CrFe₃Zn₂O₈ (space group R-3m, No. 166) by HSE06, on the structure from r2SCAN+U => high-frequency dielectric constant 4.65
LaLiCl₄ (space group I4₁/a, No. 88), temperature: 300 by r2SCAN+rVV10 => κL,c(300 K) from DFT (r2SCAN) + phonon BTE 1.72 W/mK
SrGa2O4 (space group Pnma), (111) surface by r²SCAN => surface energy 1.1 J/m^2
double perovskite OsCaBa₂O₆ by r²SCAN => bulk elastic modulus 125 GPa